| Crystal | Symmetry | System | Theory | Remark | Result |
|---|---|---|---|---|---|
| Zr6Ta2C7 | Fm-3m | interstitial H | r2SCAN | - | binding energy of an extra hydrogen atom to the host lattice 0.82 eV; ΔV on adding one H atom 0.1 Å³; net cell magnetic moment change ΔM for one added H atom 0.00 μB |
| Mg₁₁Zn₄VS₁₆ | I4/mmm, #139 | point defect Hᵢ | r2SCAN | - | binding energy of an extra hydrogen atom to the host lattice -1.36 eV; ΔV on adding one H atom 9.0 Å³; net cell magnetic moment change ΔM for one added H atom -0.96 μB |
| MoB4 | R-3m | interstitial H | r2SCAN | - | binding energy of an extra hydrogen atom to the host lattice -1.07 eV; ΔV on adding one H atom 2.0 Å³ |
| WNiB | P-62m | interstitial H | r2SCAN | - | binding energy of an extra hydrogen atom to the host lattice -1.01 eV; ΔV on adding one H atom 2.3 Å³; net cell magnetic moment change ΔM for one added H atom 0.00 μB |
| ZrVN | P4/nmm, #129 | point defect Hᵢ | r2SCAN | - | binding energy of an extra hydrogen atom to the host lattice 0.43 eV; ΔV on adding one H atom 1.7 Å³; net cell magnetic moment change ΔM for one added H atom 0.00 μB |
| V₃C | Cmcm, #63 | point defect Hᵢ | r2SCAN | - | binding energy of an extra hydrogen atom to the host lattice 0.41 eV; ΔV on adding one H atom 1.3 Å³; net cell magnetic moment change ΔM for one added H atom 0.00 μB |
| Sc₇ZrAs₈ | Fm3̄m, #225 | point defect Hᵢ | r2SCAN | - | binding energy of an extra hydrogen atom to the host lattice -1.17 eV; ΔV on adding one H atom 3.0 Å³; net cell magnetic moment change ΔM for one added H atom 0.00 μB |
| orthorhombic GdAlO₃ | - | point defect Hᵢ | r2SCAN | - | binding energy of an extra hydrogen atom to the host lattice -3.39 eV; ΔV on adding one H atom 3.9 Å³; net cell magnetic moment change ΔM for one added H atom 1 μB |
| Cr4BeB4 | C2/m | interstitial H | r2SCAN | in a cell of 36 atoms | binding energy of an extra hydrogen atom to the host lattice -1.01 eV; ΔV on adding one H atom 3.1 Å³ |
| Bi₂Ge₃O₉ | P6₃/m, #176 | point defect Hᵢ | r2SCAN | - | binding energy of an extra hydrogen atom to the host lattice -1.69 eV; ΔV on adding one H atom 9.4 Å³; net cell magnetic moment change ΔM for one added H atom 1 μB |
| AlTaO₄ | P2/c, #13 | point defect Hᵢ | r2SCAN | - | binding energy of an extra hydrogen atom to the host lattice -1.52 eV; ΔV on adding one H atom 3.6 Å³; net cell magnetic moment change ΔM for one added H atom 1 μB |
| Mg₃ZnN | Pm3̄m, #221 | point defect Hᵢ | r2SCAN | - | binding energy of an extra hydrogen atom to the host lattice 0.12 eV; ΔV on adding one H atom 0.3 Å³; net cell magnetic moment change ΔM for one added H atom 0.00 μB |
| Sr₃Ca₃RhPd₂ | P6̄2m, #189 | point defect Hᵢ | BEEF-vdW | - | binding energy of an extra hydrogen atom to the host lattice 0.52 eV; ΔV on adding one H atom 2.1 Å³; net cell magnetic moment change ΔM for one added H atom 0.00 μB |
| Nb₃N₅ | Cmcm, #63 | point defect Hᵢ | r2SCAN | in a cell of 32 atoms | binding energy of an extra hydrogen atom to the host lattice -0.15 eV; ΔV on adding one H atom 1.6 Å³ |
| CaMn2P2 | P-3m1 | interstitial H | r2SCAN | - | binding energy of an extra hydrogen atom to the host lattice -0.56 eV; ΔV on adding one H atom -0.6 Å³; net cell magnetic moment change ΔM for one added H atom 1 μB |
| Sc₃NbC₃ | Pm3̄m, #221 | point defect Hᵢ | r2SCAN | - | binding energy of an extra hydrogen atom to the host lattice 1.05 eV; ΔV on adding one H atom 0.3 Å³; net cell magnetic moment change ΔM for one added H atom 0.00 μB |
| tetragonal BaNi₂As₂ | I4/mmm, #139 | point defect Hᵢ | r2SCAN | - | binding energy of an extra hydrogen atom to the host lattice -0.48 eV; ΔV on adding one H atom 6.6 Å³; net cell magnetic moment change ΔM for one added H atom 0.00 μB |
| LiMgZr₂Pd₂ | P4mm, #99 | point defect Hᵢ | r2SCAN | - | binding energy of an extra hydrogen atom to the host lattice 0.80 eV; ΔV on adding one H atom 3.4 Å³; net cell magnetic moment change ΔM for one added H atom 0.00 μB |
| Pt2Al2Si | P-3m1 | interstitial H | r2SCAN | - | binding energy of an extra hydrogen atom to the host lattice -0.85 eV; ΔV on adding one H atom 20.0 Å³; net cell magnetic moment change ΔM for one added H atom 0.00 μB |
| Ho₂ReB₆ | Pbam, #55 | point defect Hᵢ | r2SCAN | 4f moments left out | binding energy of an extra hydrogen atom to the host lattice 0.05 eV; ΔV on adding one H atom 1.9 Å³; net cell magnetic moment change ΔM for one added H atom 0.00 μB |
| B2 FeRh | Pm-3m | interstitial H | r2SCAN | - | binding energy of an extra hydrogen atom to the host lattice -0.61 eV; ΔV on adding one H atom 2.8 Å³; net cell magnetic moment change ΔM for one added H atom -0.82 μB; decrease in total magnetic moment on adding one H atom 0.82 μB |
| W₄ReSi₁₀ | I4/mmm, #139 | point defect Hᵢ | r2SCAN | - | binding energy of an extra hydrogen atom to the host lattice -1.67 eV; ΔV on adding one H atom 4.5 Å³; net cell magnetic moment change ΔM for one added H atom 0.00 μB |
| SrLaAlGeO₆ | R3, #146 | point defect Hᵢ | SCAN | in a cell of 20 atoms | binding energy of an extra hydrogen atom to the host lattice -2.83 eV; ΔV on adding one H atom 16.2 Å³ |
| Ir₂ZnAl | Fm3̄m, #225 | point defect Hᵢ | r2SCAN | - | binding energy of an extra hydrogen atom to the host lattice -0.67 eV; ΔV on adding one H atom 3.8 Å³; net cell magnetic moment change ΔM for one added H atom 0.00 μB |